Simulation summary

| Compound | Space group | System | Functional | Remark | Result |
|---|---|---|---|---|---|
| reaction Al(N(CH3)2)3I* → Al(N(CH3)2)2I* + N(CH3)2* on Al/Cu-terminated θ-CuAl2(101) | - | - | harmonic transition-state theory on r2SCAN+rVV10//rev-vdW-DF2 | the same calculation in rev-vdW-DF2 missed its lab check on barriers | log10 k_fwd (s⁻¹) at 200 °C 11.7; log10 k_fwd (s⁻¹) at 300 °C 11.9; log10 k_fwd (s⁻¹) at 400 °C 12.1; log10(k_rev/s⁻¹) at 300 °C, per site at unit coverages 4.0 |
| gaseous Sn(allyl) | - | name: (allyl)tin | G0W0@ωB97X-D3(BJ)//ωB97X-D3(BJ) | not checked against measurements | binding energy of occupied level 1 counted down from the HOMO, degenerate levels counted once 6.5 eV; binding energy of occupied level 2 counted down from the HOMO, degenerate levels counted once 8.6 eV; binding energy of occupied level 3 counted down from the HOMO, degenerate levels counted once 9.7 eV; binding energy of occupied level 4 counted down from the HOMO, degenerate levels counted once 10.1 eV; binding energy of occupied level 5 counted down from the HOMO, degenerate levels counted once 13.2 eV; binding energy of occupied level 6 counted down from the HOMO, degenerate levels counted once 13.6 eV |
| α-quartz SiO2 | P3221 | Hf on Si's site next to Hf on Si's site, in its lowest form at each charge | DD-r2SCAN | the supercell may bias an open shell's anisotropy; not checked against measurements | formation energy shift per percent of tensile biaxial (001) strain, q = -1, at EF = EV -204 meV/%; strain derivative of the defect formation energy for uniaxial stress along [100] (tensile strain positive), charge state -1, EF at the VBM, minimum over defect orientations -143 meV/%; max ∂E_form/∂ε for [100] uniaxial stress, tension positive, maximum taken over orientations, charge state q = -1, εF = VBM -52 meV/% |
| MgO | Fm-3m | Ti on Mg's site next to a vacancy of O, charge +1, spin 1/2, about C2v symmetry, nucleus: Ti with 5 O at 2.01 to 2.13 Å, part of the defect and with the most spin | DD-PBE0 on HSE06 geometries | transition-metal guests' couplings missed their lab check; much of the isotropic part may be the PAW potential's error; the orbital term is left out, and may be large | isotropic hyperfine parameter a for ⁴⁷Ti 33.2 MHz |
| rearranged form of hydroxylated tetragonal SrTiO3(001), SrO-ended, with OH that bridge two Sr and lattice OH, after adsorbing 3.3 HCl per nm² | - | removal of one surface atom as H2O(g), 1.21 nm² cell | r2SCAN+rVV10 | not checked against measurements; a rebuilt layer, which a real surface needn't reach; an upper bound | energy of removal at the most favourable site found, using surface ligands where any are needed 0.87 eV |
| amorphous Si2N2O with NH2, OH and NH surface densities of 1.7, 3.4 and 3.4 nm⁻², respectively | - | etch step (*O)SiF3 + H2O(g) → *OH + SiF3(OH)(g) (H2O breaking the last Si-O back bond; once the site has reacted with 2 HF; the site also has a dative bond to *NH2), at the Si initially bonded to F at 1.64, 1.64 and 1.67 Å, N at 1.74 Å and O at 1.77 Å, breaking its 1.77 Å bond, 1.18 nm² cell | r2SCAN+rVV10 | one patch of a glass that a learned potential made; one site of one small amorphous model; other bonds change too; the reference surface relaxed to a lower form; the surface is metastable, as it has a lower form | ΔZPE‡ (relative to the adsorbed state) -0.08 eV; ZPE correction to ETS (referenced to the separated reactants) 0.01 eV |
| a-In-Zn-O (cation ratio In:Zn = 1:2) | - | O atom (of a hydroxyl; neighbours Zn at 2.07 Å (which has 5 O), Zn at 2.13 Å (4 O), In at 2.36 Å (6 O); H at 0.968 Å; 0.97 Å from the defect) at interstitial H (charge +1; as a hydroxyl; nearest metals Zn at 2.5 Å, Zn at 2.5 Å, Zn at 2.7 Å, Zn at 2.7 Å and In at 2.8 Å) | r2SCAN ΔSCF | a learned potential made the glass; without the cell's charged background, about 0.2 eV higher per unit of positive charge | O 1s XPS binding energy shift vs. the mean over O atoms in the defect-free film 1.40 eV |
| clean rutile TiO2(110) slab | - | ordered monolayer of the amine C4H11N (R-NH2 → RNH2*, R = butyl) | optB88-vdW on rev-vdW-DF2 geometries | not checked against measurements; sensitive to the slab's thickness; a small difference, which magnifies errors; at one density or more, not every molecule is bonded to the surface | differential reaction energy per molecule from 3.49 to 5.23 molecules/nm² (negative = favorable) -0.9 eV |